{"formula": "*HCHO → *HCO + *H on PF3*-precovered Ir(111), 2.9 PF3* nm⁻²", "case": "simulation cell of 1.03 nm² in the surface plane", "xc": "optB88-vdW//rev-vdW-DF2", "remark": "the same calculation in rev-vdW-DF2 missed its lab check on clean surfaces' barriers; the saddle is mainly another motion than the bond's breaking; the clean surface's value is doubtful", "energy of the transition state less that on the clean surface, both relative to the gas [eV]": -0.09}
{"formula": "reaction Al(CH3)2Cl* → Al(CH3)2* + Cl* on Al-terminated RuAl(100) precovered with 1.9 dmbd per nm²", "case": "1.61 nm² cell, dmbd: 2,3-dimethylbutadiene", "xc": "rev-vdW-DF2", "remark": "this method missed its lab check on clean surfaces' barriers; the barrier may be too high, as the path starts above the reactants' lowest state; the saddle has no imaginary mode on a rigid slab; the clean surface's cell may differ in width", "energy of the transition state less that on the clean surface, both relative to the gas [eV]": 0.42}
{"formula": "MoOCl4* → MoCl4* + O* step on Si-terminated t-MoSi2(112) at a CH3 precoverage of 6.5 nm⁻²", "case": "simulation cell of 1.24 nm² in the surface plane", "xc": "optB88-vdW//rev-vdW-DF2", "remark": "the same calculation in rev-vdW-DF2 missed its lab check on clean surfaces' barriers; the layer has a lower arrangement that the search missed; the saddle has no imaginary mode on a rigid slab; the surface itself rearranges; the layer rearranges into a higher form than its reference, and a lower one may exist; may include a further rebuilding of the surface; the clean surface's value is doubtful", "energy of the transition state less that on the clean surface, both relative to the gas [eV]": 2.51}
{"formula": "the reaction CoH(PF3)4* → Co(PF3)4* + H* on Si-terminated CoSi2(111) precovered with 6.1 Si per nm²", "case": "1.49 nm² cell", "xc": "optB88-vdW//rev-vdW-DF2", "remark": "the same calculation in rev-vdW-DF2 missed its lab check on clean surfaces' barriers; the barrier may be too low, as DFT didn't follow the whole path; the clean surface's cell may differ in width", "energy of the transition state less that on the clean surface, both relative to the gas [eV]": -0.66}
{"formula": "formation of SiH3* and H* from SiH4* on the Co/Si-terminated CoSi(100) slab at an initial coverage of 13.7 Si* per nm²", "case": "simulation cell of 1.17 nm² in the surface plane", "xc": "optB88-vdW//rev-vdW-DF2", "remark": "the same calculation in rev-vdW-DF2 missed its lab check on clean surfaces' barriers; it binds differently on the clean surface; the clean surface's value is doubtful", "energy of the transition state less that on the clean surface, both relative to the gas [eV]": 1.34}
{"formula": "reaction Al(CH3)2Cl* → Al(CH3)Cl* + CH3* on Al-terminated γ-TiAl(110) precovered with 4.4 N(CH3)2 per nm²", "case": "simulation cell of 1.37 nm² in the surface plane", "xc": "rev-vdW-DF2", "remark": "this method missed its lab check on clean surfaces' barriers; it binds differently on the clean surface", "energy of the transition state less that on the clean surface, both relative to the gas [eV]": 1.80}
{"formula": "reaction Al(C2H5)3* → Al(C2H5)2* + C2H5* on Al-terminated θ-CuAl2(001) precovered with 2.2 Me-amd per nm²", "case": "1.83 nm² cell, Me-amd: N,N'-dimethylacetamidinate", "xc": "r2SCAN+rVV10//rev-vdW-DF2", "remark": "the same calculation in rev-vdW-DF2 missed its lab check on clean surfaces' barriers; the layer has a lower arrangement that the search missed; the barrier may be too high, as the path starts above the reactants' lowest state; the saddle has no imaginary mode on a rigid slab; the layer rearranges into a higher form than its reference, and a lower one may exist; the clean surface's cell may differ in width", "energy of the transition state less that on the clean surface, both relative to the gas [eV]": 0.37}
{"formula": "transfer of an H atom from adsorbed Mo((CH3)3CN)2(N(CH3)2)2 to the Mo(321) surface, giving Mo((CH3)3CN)2(CH3NCH2)(N(CH3)2)* + H*, with 5.4 Al atoms per nm² already adsorbed", "case": "simulation cell of 1.67 nm² in the surface plane", "xc": "rev-vdW-DF2", "remark": "this method missed its lab check on clean surfaces' barriers; the clean surface's value is doubtful", "energy of the transition state less that on the clean surface, both relative to the gas [eV]": 1.70}
{"formula": "reaction Pt(CH3)3(Cp)* → Pt(cyclo[CCHCHCHCH])(CH3)3* + H* on Si-terminated PtSi(011) (axes b < a < c) precovered with 17.7 Pt per nm²", "case": "simulation cell of 1.58 nm² in the surface plane", "xc": "RPBE//rev-vdW-DF2", "remark": "the surface itself rearranges; the clean surface was searched harder than the layer; it binds differently on the clean surface", "energy of the transition state less that on the clean surface, both relative to the gas [eV]": -0.20}
{"formula": "the reaction Rh(C2H4)2(acac)* → Rh(C2H4)(acac)* + C2H4* on Rh(211) precovered with 11.2 H per nm²", "case": "1.78 nm² cell, acac: acetylacetonate", "xc": "rev-vdW-DF2", "remark": "this method missed its lab check on clean surfaces' barriers; DFT didn't follow the whole path; it binds differently on the clean surface", "energy of the transition state less that on the clean surface, both relative to the gas [eV]": 0.62}
{"formula": "the reaction Ru(Me-amd)2(CO)2* → Ru(Me-amd)(CO)2* + Me-amd* on Ru(10-15) precovered with 10.6 B per nm²", "case": "1.69 nm² cell, Me-amd: N,N'-dimethylacetamidinate", "xc": "optB88-vdW//rev-vdW-DF2", "remark": "the same calculation in rev-vdW-DF2 missed its lab check on clean surfaces' barriers; the surface itself rearranges; the search may have missed a lower arrangement of the layer; only an estimate, as no saddle converged; it binds differently on the clean surface", "energy of the transition state less that on the clean surface, both relative to the gas [eV]": 2.33}
{"formula": "the reaction SiH3CH3* → SiH2CH3* + H* on Si-terminated C54-TiSi2(111) precovered with 4.4 CH3CH(CH3)O per nm²", "case": "1.36 nm² cell", "xc": "r2SCAN+rVV10//rev-vdW-DF2", "remark": "the same calculation in rev-vdW-DF2 missed its lab check on clean surfaces' barriers; the layer has a lower arrangement that the search missed; the saddle has no imaginary mode on a rigid slab; the surface itself rearranges; counts from the reactant's rearranged layer; the top may be too high, as its layer is in a higher form than the reactant's; the search may have missed a lower arrangement of the layer; a reactant or product has no intact minimum; it binds differently on the clean surface; the clean surface's value is doubtful", "energy of the transition state less that on the clean surface, both relative to the gas [eV]": 1.42}
{"formula": "the reaction CH2CHCH2* → CH2CHCH* + H* on Ni-terminated δ-Ni2Si(100) (axes b < a < c) precovered with 11.5 Si per nm²", "case": "1.05 nm² cell", "xc": "rev-vdW-DF2", "remark": "this method missed its lab check on clean surfaces' barriers; the barrier may be too high, as the path starts above the reactants' lowest state; the surface itself rearranges", "energy of the transition state less that on the clean surface, both relative to the gas [eV]": -0.02}
{"formula": "the reaction SiH3CH3* → CH3* + SiH3* on Si-terminated MnP-type RhSi(011) (axes b < a < c) precovered with 8.8 Cl per nm²", "case": "1.58 nm² cell", "xc": "optB88-vdW//rev-vdW-DF2", "remark": "the same calculation in rev-vdW-DF2 missed its lab check on clean surfaces' barriers; the saddle has no imaginary mode on a rigid slab; it binds differently on the clean surface", "energy of the transition state less that on the clean surface, both relative to the gas [eV]": -0.69}
{"formula": "reaction Sc(N(CH3)2)3* → Sc(CH3NCH2)(N(CH3)2)2* + H* on Al/Sc-terminated Al3Sc(111) precovered with 5.4 C2H5 per nm²", "case": "simulation cell of 2.03 nm² in the surface plane", "xc": "r2SCAN+rVV10//rev-vdW-DF2", "remark": "the same calculation in rev-vdW-DF2 missed its lab check on clean surfaces' barriers; the barrier may be too high, as the path starts above the reactants' lowest state; it binds differently on the clean surface", "energy of the transition state less that on the clean surface, both relative to the gas [eV]": 2.40}
{"formula": "AlCl3* → AlCl2* + Cl* on Al/Rh-terminated RhAl(110) with 5.9 Cl/nm² preadsorbed", "case": "simulation cell of 1.01 nm² in the surface plane", "xc": "rev-vdW-DF2", "remark": "this method missed its lab check on clean surfaces' barriers; the saddle has no imaginary mode on a rigid slab; the layer rearranges into a higher form than its reference, and a lower one may exist", "energy of the transition state less that on the clean surface, both relative to the gas [eV]": 1.36}
{"formula": "dissociation of adsorbed Si2H6 into 2 adsorbed SiH3 on the Si-terminated Mo3Si(110) surface precovered with 8.9 Si per nm²", "case": "simulation cell of 1.35 nm² in the surface plane", "xc": "optB88-vdW//rev-vdW-DF2", "remark": "the same calculation in rev-vdW-DF2 missed its lab check on clean surfaces' barriers; it binds differently on the clean surface; the clean surface's value is doubtful", "energy of the transition state less that on the clean surface, both relative to the gas [eV]": 1.77}
{"formula": "H2* → 2 H* on Al/Ir-terminated IrAl(110) with 8.8 CH3 per nm² preadsorbed", "case": "simulation cell of 1.02 nm² in the surface plane", "xc": "RPBE//rev-vdW-DF2", "remark": "the barrier may be too low, as DFT didn't follow the whole path; the clean surface's value is doubtful; it binds differently on the clean surface", "energy of the transition state less that on the clean surface, both relative to the gas [eV]": 1.49}
{"formula": "SiH3N(CH3)2* → N(CH3)2* + SiH3* on I-precovered, Si-terminated NbSi2(10-12) (5.2 I/nm²)", "case": "simulation cell of 1.53 nm² in the surface plane", "xc": "optB88-vdW//rev-vdW-DF2", "remark": "the same calculation in rev-vdW-DF2 missed its lab check on clean surfaces' barriers; the layer rearranges into a higher form than its reference, and a lower one may exist; it binds differently on the clean surface; further bonds break past the saddle", "energy of the transition state less that on the clean surface, both relative to the gas [eV]": 2.02}
{"formula": "SiH2Cl2* → SiH2Cl* + Cl* on the Si-terminated TaSi2(10-12) surface with 7.9 CH3O/nm² preadsorbed", "case": "simulation cell of 1.53 nm² in the surface plane", "xc": "rev-vdW-DF2", "remark": "this method missed its lab check on clean surfaces' barriers; the layer has a lower arrangement that the search missed; the saddle has no imaginary mode on a rigid slab; the surface itself rearranges; counts from the reactant's rearranged layer; the top may be too high, as its layer is in a higher form than the reactant's; the search may have missed a lower arrangement of the layer; may include a further rebuilding of the surface; a lower path, on which other bonds change too, may exist; the barrier may be too low, as DFT didn't follow the whole path; it binds differently on the clean surface", "energy of the transition state less that on the clean surface, both relative to the gas [eV]": 1.27}
{"formula": "Al(C2H5)3* → Al(C2H5)2* + C2H5* step on a mixed Al/Ni-terminated NiAl(110) slab carrying 1.2 co-adsorbed iPr-amd per nm²", "case": "1.64 nm² cell, iPr-amd: N,N'-diisopropylacetamidinate", "xc": "rev-vdW-DF2", "remark": "this method missed its lab check on clean surfaces' barriers; an earlier saddle may be higher; the clean surface's cell may differ in width", "energy of the transition state less that on the clean surface, both relative to the gas [eV]": 0.64}